Calculated properties

## gas-phase ion-pair formation e⁻ + ZnMe(O2CH) → ZnMe⁺ + O2CH⁻ + e⁻
B2GP-PLYP-D3(BJ)//ωB97X-D3(BJ) results
remark: not checked against measurements
0 K thermochemical threshold energy: 8.37 eV

## bare (110) face of tungsten, reaction Ru(tmm)(CO)3 → C7H5O3Ru* + H* (by C-H scission; Ru(tmm)(CO)3 = tricarbonyl(trimethylenemethane)ruthenium) at a full inhibitor layer of butanethiol (bound by BuSH → C4H9* + S* + ½ H2; 2.7 per nm²), supercell area 1.48 nm², p<sub>gas</sub> = 10 Pa
transition-state theory on r²SCAN+rVV10 results
remark: not checked against measurements; an unconfirmed saddle; assumes that the H is carried off; the inhibitors move aside, over an unknown barrier; with estimated vibrations
log10 of the net rate per site in s⁻¹ at 150 °C, ignoring competing reactions: -7.1
log10 of the net rate per site in s⁻¹ at 250 °C, ignoring competing reactions: -6.4
log10 of the net rate per site in s⁻¹ at 350 °C, ignoring competing reactions: -5.8

## the reaction CH3CH(CH2)NC(CH3)NCH(CH3)CH3* → CH3CH(CH)NC(CH3)NCH(CH3)CH3* + H* on Al/Co-terminated CoAl(110)
RPBE//rev-vdW-DF2 results
remark: the program warned about an electronic state
activation energy from the adsorbed reactant: 0.43 eV

## neutral C atom interacting with a neutral Ne atom in vacuum, state: lowest found, energy reference: free atoms
scalar-relativistic ωB97M-V results
remark: not checked against measurements
interatomic potential at 2.2 Å: 0.091 eV
interatomic potential at 2.4 Å: 0.026 eV

## NH<sub>2</sub>N adsorbed on the N/Ti-terminated TiN(100) surface
optB88-vdW//rev-vdW-DF2 results
remark: the same calculation in rev-vdW-DF2 missed its lab check
formation energy referenced to gas-phase NH<sub>3</sub> and H<sub>2</sub>: 1.70 eV

## substitutional tantalum impurity on a host site 4.0 Å below the stepped (321) face of molybdenum
rev-vdW-DF2 results
perpendicular height of tantalum measured from the outermost atoms of the clean surface: -4.00 angstrom
Ta displacement from the ideal lattice site: 0.01 angstrom
Ta–Mo nearest-neighbour distance: 2.74 angstrom
Bader charge on Ta: 0.52 e
largest atomic displacement in the host lattice: 0.04 angstrom

## W(OH)(g) + e⁻ → W(g) + OH⁻(g)
ωB97M-V//ωB97X-D3(BJ) results
remark: not checked against measurements; includes a large, rough spin-orbit shift; a ground state's spin is unsure
0 K thermochemical threshold energy: 2.95 eV

## individual Mo atom on the (110) surface of Ta
RPBE results
remark: the same calculation in r2SCAN+rVV10 missed its lab check on barriers
surface migration energy by the hopping mechanism, easiest direction: 0.611 eV

## amorphous In<sub>2</sub>O<sub>3</sub> (a-In<sub>2</sub>O<sub>3</sub>), In atom (bonded to 6 O at 2.11 to 2.28 Å), non-defective cell, melt-quench realization 2
HSE06 on r²SCAN geometries results
remark: such values missed their lab check, which had only other elements; a learned potential made the glass
indium-115 quadrupolar coupling C_Q: 123 MHz

## the aqueous oxidation of the Si-C bond of SiF3-CH3 (a cluster model of a low-k organosilicate) by peracetic acid, 3 further explicit waters, etchant at 1 mol/L, an alternative to the lowest path found, multistep oxidation
LC-ωPBE-D3(BJ)/SMD//B3LYP-D4 results
remark: this method missed its lab check
effective activation Gibbs energy at 25 °C (maximum rise above the lowest preceding minimum, reactants included): 162.8 kJ mol⁻¹

## an isolated pair of neutral C and Kr atoms, lowest electronic state found, relative to the separate atoms
scalar-relativistic r²SCAN results
remark: not checked against measurements
interatomic potential at 0.9 Å: 71.75 eV
interatomic potential at 1 Å: 44.61 eV
interatomic potential at 1.1 Å: 27.65 eV
interatomic potential at 1.2 Å: 17.17 eV
interatomic potential at 1.3 Å: 10.71 eV
interatomic potential at 1.4 Å: 6.712 eV

## In-Ga-Zn oxide (amorphous, 4:1:1 metal atomic ratio), In atom (bonded to 6 O at 2.13 to 2.47 Å), non-defective cell, melt-quench realization 1
r²SCAN results
remark: such values missed their lab check, which had only other elements; a learned potential made the glass; the sign means little, as η is near 1
indium-115 quadrupolar coupling C_Q: 169 MHz
quadrupolar asymmetry: 0.95

## α-AlF<sub>3</sub>(01-12) (CN = 5 site), reaction Al* + 3 F* + CH3CN(g) → Al vacancy + AlF3(CH3CN)(g) at a top Al atom (originally bonded to 5 F), surface unit cell of 1.92 nm²
RPBE//r²SCAN+rVV10 results
remark: not checked against measurements
ΔE<sub>overall</sub> per atom removed: 2.09 eV

## amorphous SiO<sub>2</sub> with 4.1 OH/nm², TiCl4 adsorbed on a full inhibitor layer of acetic acid (bound by AcOH + OH* → C2H3O2* + H2O; 3.4 per nm²), 1.45 nm² surface unit cell
r²SCAN+rVV10 results
remark: one patch of a glass that a learned potential made; the slab has a lower form
shortest distance from the molecule's Ti to an inhibitor's O: 2.14 angstrom
Ti height of the precursor above the pristine layer's top heavy atom: -0.2 angstrom
Bader charge of the adsorbate: -0.06 e

## TiSi2 [Fddd], Br trapped at a vacancy of Ti, Br next to 4 Ti and 10 Si, one Si atom moved from its own site to a site of Ti
r²SCAN results
Bader charge on Br: -0.70 e
QTAIM atomic basin volume of Br: 19.2 Å3

## planar fault with fault vector ≈ [0.65 -0.65 0.5] obtained by relaxing the 1/2[1 -1 1](1 1 0) APB in CsCl-type OsAl
RPBE results
remark: not checked against measurements; it slid to another displacement vector as it relaxed
antiphase boundary energy γ<sub>APB</sub>: 0.266 J m⁻²

## gas-phase reaction AlCl2(NMe2) → AlCl(NMe2) + Cl
r²SCAN-D4//PBE0-D3(BJ) results
remark: not checked against measurements
bond dissociation energy at 298 K (as an enthalpy): 486.1 kJ mol⁻¹

## wurtzite ZnO [P63mc], Fe on Zn's site, charge +1, spin 5/2, about C3v symmetry, nucleus: O with 1 Fe at 1.90 Å and 3 Zn at 2.03 Å, 1.9 Å from the atom with the most spin, mean of 4 alike
HSE results
¹⁷O A<sub>iso</sub>: -11.6 MHz
anisotropic part b of the ¹⁷O hyperfine interaction (A∥ = a<sub>iso</sub> + 2b): -2.10 MHz
eQV_zz/h at the ¹⁷O nucleus: -0.26 MHz
η<sub>EFG</sub>: 0.66
Voronoi spin population of the atom: 0.174 electrons
spin-up minus spin-down s occupation in the atom's PAW sphere: 0.007 electrons

## In-Ga-Zn oxide (amorphous, 2:2:1 metal atomic ratio), Ga atom (bonded to 4 O; 2.69 Å from the defect) at interstitial H (charge +1; as a hydroxyl; nearest metals Ga at 2.4 Å, In at 2.5 Å, Ga at 2.7 Å, Ga at 2.8 Å and In at 3.2 Å)
r²SCAN results
remark: such values missed their lab check; a learned potential made the glass
⁷¹Ga QCC (C_Q): 11.8 MHz
quadrupolar asymmetry: 0.66

## 2H-WS2 [P63/mmc], Cd on W's site, in the growth that favours it most, with chemical potentials relative to the elements of -1.57 eV for Cd and -2.74 eV for W
r²SCAN+rVV10 with HSE06 band edges results
remark: the defect may not keep this charge in a larger cell; an unsure finite-size correction; not checked against measurements
ΔE<sub>f</sub>(q = -4) with the Fermi energy at the VBM: 9.95 eV

## melt-quenched amorphous InGaZnO<sub>4</sub> (quench rate 270 K/ps), O atom (bonded to 2 Ga and 2 Zn; 3.79 Å from the defect) at an O vacancy (charge +2; the missing O was bonded to 1 Ga and 2 Zn; nearest metals Ga at 2.0 Å, Ga at 3.0 Å, Zn at 3.0 Å, Zn at 3.0 Å and Ga at 3.1 Å)
r²SCAN results
remark: not checked against measurements; a learned potential made the glass; includes a lasting rearrangement of the glass; without the cell's charged background, about 0.2 eV higher per unit of positive charge; with the core hole its sign may differ
ΔE<sub>B</sub>(O 1s, initial state) with respect to the pristine-film O average: 0.69 eV
ΔE<sub>B</sub>(O 1s, initial state) with respect to the same site in the defect-free cell: 0.14 eV

## *C<sub>2</sub>H<sub>5</sub> + *O → *C<sub>2</sub>H<sub>4</sub> + *OH on Ru(0001)
harmonic transition-state theory on r²SCAN+rVV10//rev-vdW-DF2 results
remark: the same calculation in rev-vdW-DF2 missed its lab check on barriers
base-10 logarithm of the per-site forward rate constant in s⁻¹ at 200 °C and unit coverages: 0.1
base-10 logarithm of the per-site forward rate constant in s⁻¹ at 300 °C and unit coverages: 2.3
base-10 logarithm of the per-site forward rate constant in s⁻¹ at 400 °C and unit coverages: 3.8
log10 k<sub>b</sub> (s⁻¹ per site, unit coverages) at 300 °C: 4.3

## indium and niobium co-doped tetragonal-phase Hf<sub>0.5</sub>Zr<sub>0.5</sub>O<sub>2</sub> (P42/nmc), at 12.5% and 12.5% of cation sites, respectively, stress-free, Hf<sub>12</sub>Zr<sub>12</sub>In<sub>4</sub>Nb<sub>4</sub>O<sub>64</sub> SQS supercell, one configuration
DFT-LDA results
remark: not checked against measurements; the cell is held, and may deform if free
direction-averaged optical permittivity: 5.53

## Li single atom + V_Se(top) + V_Se(bottom), same column, in free-standing 1H-WSe<sub>2</sub> monolayer, at the saddle point for penetration through the sheet
r²SCAN+rVV10 results
remark: the path crosses beside the opening
distance from the sheet's mid-plane: 0.35 angstrom
Bader charge of Li: 0.80 e
Hirshfeld atomic spin moment, Li: 0.04 μB
net magnetic moment (spin): 1 μB
minimum Li–W distance: 2.27 angstrom
minimum Li–Se distance: 2.31 angstrom